Mg2Pb3SnS6 [P3m1, no. 156], sulfur-site chlorine (site 2 of 6), substitution level 1/18
functional: PBE
a-axis length: 3.992 angstrom
lattice constant c: 20.64 angstrom
mean dopant-site bond length (CN = 6): 3.111 angstrom
ΔV/V (per-atom volumes): 0.490 %

TiNbGe2 [Cmmm, no. 65], titanium-site tantalum, 12.5% Ta doping
functional: r²SCAN
a-axis length: 3.632 angstrom
lattice parameter b: 4.757 angstrom
lattice constant c: 7.616 angstrom
mean dopant-site bond length (CN = 4): 2.621 angstrom
ΔV/V (per-atom volumes): 0.279 %